{"compound": "dysprosium nickel germanide (DyNiGe2)", "space_group": "Cmcm, #63", "system": "(001) face, spin-restricted", "method": "r²SCAN", "γ_surf [J m-2]": 1.07}